Calculated properties

At the DFT-PBEsol level, a (110)-oriented surface of MoZn7 (Fm-3m) shows a work function of 4.37 eV.
According to DFT-r2SCAN, a (130)-oriented surface of Nb3CP (Cmcm) has a work function of 3.99 eV.
According to DFT-r2SCAN, a (130)-oriented surface of LaPO (Cmcm) has a work function of 3.63 eV.
Experimentally, NbN (phase not stated) has a work function of 3.92 eV. According to DFT-PBEsol, a (10-10)-oriented surface of delta′-niobium mononitride has a work function of 3.67 eV.